First-principles data

gas-phase abstraction SiH(N(CH3)2)3 + CH3 → SiH(N(CH2)(CH3))(N(CH3)2)2 + CH4 by r2SCAN-D4//ωB97X-D3(BJ) => reaction enthalpy at 298 K -58.0 kJ/mol
protolytic elimination of HCl from WO2(CH3O)Cl + CH3OH to form WO2(CH3O)2 in the gas phase by ωB97M-V//ωB97X-D3(BJ) (remark: this method missed its lab check on transition metals' reaction enthalpies) => reaction enthalpy at 298 K 8.5 kJ/mol, Gibbs energy of reaction at 100 °C and 1 bar 16.6 kJ/mol, Gibbs energy of reaction at 200 °C and 1 bar 19.2 kJ/mol, Gibbs energy of reaction at 300 °C and 1 bar 21.8 kJ/mol, Gibbs energy of reaction at 400 °C and 1 bar 24.4 kJ/mol
the gas-phase protolysis PtH3F3 + H2 → PtH4F2 + HF by PBE0-D3(BJ)//ωB97X-D3(BJ) (remark: the same calculation in ωB97M-V missed its lab check on transition metals' reaction enthalpies; a species has a lower, rearranged form; strong spin-orbit coupling is left out; a species is a high-lying triplet, not what would really form) => reaction enthalpy at 298 K -112.3 kJ/mol
gas-phase reaction Ru(cymene) + Si(OH)3(Si(OH)3) → Ru(Si(OH)3)2(cymene), second reactant: a molecular model of an oxygen vacancy, which is an Si-Si bond; surface modeled: silica; cymene: p-cymene by PBE0-D3(BJ)//ωB97X-D3(BJ) (ωB97X-V for some structures) (remark: not checked against measurements; the new group bends back onto the metal, which a surface may not allow) => reaction enthalpy at 298 K -291.8 kJ/mol
the gas-phase ligand exchange Ti(CH3)Cl3 + Zn(C2H5)2 → Ti(C2H5)Cl3 + Zn(C2H5)(CH3) by r2SCAN-D4//ωB97X-D3(BJ) (remark: not checked against measurements) => reaction enthalpy at 298 K -16.4 kJ/mol
protolytic elimination of CH3CHCH2 from Rh(CH2CHCH2)3 + CH3SH to form Rh(CH2CHCH2)2(CH3S) in the gas phase by PW6B95-D3(BJ)//ωB97X-D3(BJ) (remark: the same calculation in ωB97M-V missed its lab check on transition metals' reaction enthalpies) => reaction enthalpy at 298 K -22.9 kJ/mol
protolytic elimination of C2H6 from Ga(C2H5)2(NH2) + NH3 to form Ga(C2H5)(NH2)2 in the gas phase by PW6B95-D3(BJ)//ωB97X-D3(BJ) => reaction enthalpy at 298 K -56.2 kJ/mol
gas-phase abstraction Ni(EtCp)2 + OH → Ni(cyclo[C(CH2CH2)CHCHCHCH])(EtCp) + H2O by ωB97M-V//ωB97X-D3(BJ) (remark: this method missed its lab check on transition metals' reaction enthalpies) => reaction enthalpy at 298 K -59.2 kJ/mol, Gibbs energy of reaction at 100 °C and 1 bar -53.4 kJ/mol, Gibbs energy of reaction at 200 °C and 1 bar -52.3 kJ/mol, Gibbs energy of reaction at 300 °C and 1 bar -51.3 kJ/mol, Gibbs energy of reaction at 400 °C and 1 bar -50.4 kJ/mol
addition Ta((CH3)3CN)(N(CH3)2)3(g) + HCl(g) → Ta((CH3)3CNH)(N(CH3)2)3Cl(g) by PBE0-D3(BJ)//ωB97X-D3(BJ) (remark: not checked against measurements) => reaction enthalpy at 298 K -146.3 kJ/mol
gas-phase oxidative addition Rh(hfac)(CO) + SiH2Cl2 → Rh(SiH2Cl)(hfac)Cl(CO), hfac: hexafluoroacetylacetonate by ωB97M-V//ωB97X-D3(BJ) (remark: this method missed its lab check on transition metals' reaction enthalpies) => reaction enthalpy at 298 K -104.7 kJ/mol, Gibbs energy of reaction at 100 °C and 1 bar -36.1 kJ/mol, Gibbs energy of reaction at 200 °C and 1 bar -16.8 kJ/mol, Gibbs energy of reaction at 300 °C and 1 bar 2.3 kJ/mol, Gibbs energy of reaction at 400 °C and 1 bar 21.4 kJ/mol
gas-phase formation of TiH3Br and AlH2Br from TiH2Br2 and AlH3 via ligand exchange by CCSD(T)//ωB97X-D3(BJ) (remark: not checked against measurements) => reaction enthalpy at 298 K 55.3 kJ/mol
gas-phase abstraction step Cu(iPr-AMD) + NH2 → Cu(CH3CH(CH3)NC(CH3)NC(CH3)CH3) + NH3, iPr-amd: N,N'-diisopropylacetamidinate by ωB97M-V//ωB97X-D3(BJ) (remark: this method missed its lab check on transition metals' reaction enthalpies) => reaction enthalpy at 298 K -104.0 kJ/mol, Gibbs energy of reaction at 100 °C and 1 bar -104.5 kJ/mol, Gibbs energy of reaction at 200 °C and 1 bar -105.3 kJ/mol, Gibbs energy of reaction at 300 °C and 1 bar -106.1 kJ/mol, Gibbs energy of reaction at 400 °C and 1 bar -107.0 kJ/mol
gas-phase abstraction Al(CH3CH(CH3)O)(CH3)2 + NH2 → Al(CH3CH(CH3)O)(CH2)(CH3) + NH3 by CCSD(T)//ωB97X-D3(BJ) => reaction enthalpy at 298 K -34.8 kJ/mol
the gas-phase reaction CH3CH2N(CH3)CH3 → N(CH3)2 + C2H5 by CCSD(T)//PBE0-D3(BJ) => reaction enthalpy at 298 K 327.2 kJ/mol
protolytic elimination of HCl from ZrCl4 + HBr to form ZrBrCl3 in the gas phase by CCSD(T)//ωB97X-D3(BJ) (remark: the same calculation in ωB97M-V missed its lab check on transition metals' reaction enthalpies) => reaction enthalpy at 298 K -1.9 kJ/mol
the gas-phase protolysis Ga(CH3O)2F + CH3OH → Ga(CH3O)3 + HF by r2SCAN-D4//ωB97X-D3(BJ) => reaction enthalpy at 298 K 31.1 kJ/mol
protolytic elimination of HCl from WH3(O)Cl + H2 to form WH4(O) in the gas phase by CCSD(T)//ωB97X-D3(BJ) (remark: the same calculation in ωB97M-V missed its lab check on transition metals' reaction enthalpies) => reaction enthalpy at 298 K 185.8 kJ/mol
gas-phase abstraction Ta((CH3)3CN)(N(CH3)2)3 + OH → Ta(CH3C(CH2)(CH3)N)(N(CH3)2)3 + H2O by ωB97M-V//ωB97X-D3(BJ) (remark: this method missed its lab check on transition metals' reaction enthalpies) => reaction enthalpy at 298 K -59.2 kJ/mol, Gibbs energy of reaction at 100 °C and 1 bar -68.8 kJ/mol, Gibbs energy of reaction at 200 °C and 1 bar -71.5 kJ/mol, Gibbs energy of reaction at 300 °C and 1 bar -74.3 kJ/mol, Gibbs energy of reaction at 400 °C and 1 bar -77.2 kJ/mol
vapor-phase protonolysis (C5H5)Ru(CO)2Et + HBr → Ru(C2H5)Br(CO)2 + CpH by PBE0-D3(BJ)//ωB97X-D3(BJ) (remark: the same calculation in ωB97M-V missed its lab check on transition metals' reaction enthalpies) => reaction enthalpy at 298 K 78.2 kJ/mol
the gas-phase ligand exchange HfH2(CH3O)2 + SiH4 → HfH3(CH3O) + SiH3OCH3 by PW6B95-D3(BJ)//ωB97X-D3(BJ) (remark: not checked against measurements) => reaction enthalpy at 298 K 124.1 kJ/mol
the gas-phase protolysis TiCl4 + HBr → TiBrCl3 + HCl by ωB97M-V//ωB97X-D3(BJ) (remark: this method missed its lab check on transition metals' reaction enthalpies) => reaction enthalpy at 298 K 1.3 kJ/mol, Gibbs energy of reaction at 100 °C and 1 bar -2.1 kJ/mol, Gibbs energy of reaction at 200 °C and 1 bar -2.9 kJ/mol, Gibbs energy of reaction at 300 °C and 1 bar -3.6 kJ/mol, Gibbs energy of reaction at 400 °C and 1 bar -4.3 kJ/mol
gas-phase abstraction Co(Me-amd)2 + H → Co(CH3NC(CH3)NCH2)(Me-amd) + H2, Me-amd: N,N'-dimethylacetamidinate by PBE0-D3(BJ)//ωB97X-D3(BJ) (remark: the same calculation in ωB97M-V missed its lab check on transition metals' reaction enthalpies; spin-contaminated) => reaction enthalpy at 298 K -72.7 kJ/mol
gas-phase abstraction pathway from SiHCl3 + GeH3 to SiHCl2 + GeH3Cl by r2SCAN-D4//ωB97X-D3(BJ) => reaction enthalpy at 298 K 48.8 kJ/mol
gas-phase oxidative addition NbHCp2 + HCl → NbH2Cp2Cl by PBE0-D3(BJ)//ωB97X-D3(BJ) (remark: the same calculation in ωB97M-V missed its lab check on transition metals' reaction enthalpies; the path may end in a higher isomer of the product) => reaction enthalpy at 298 K -154.7 kJ/mol